With r²SCAN+rVV10//rev-vdW-DF2, we obtain for CH3C(CH2)OH surface species on a NiAl(100) slab with aluminum termination (remark: the same calculation in rev-vdW-DF2 missed its lab check on binding energies) a harmonic free energy of adsorption at 10 Pa and 200 °C of -1.17 eV, a harmonic free energy of adsorption at 10 Pa and 300 °C of -0.89 eV and a harmonic free energy of adsorption at 10 Pa and 400 °C of -0.61 eV.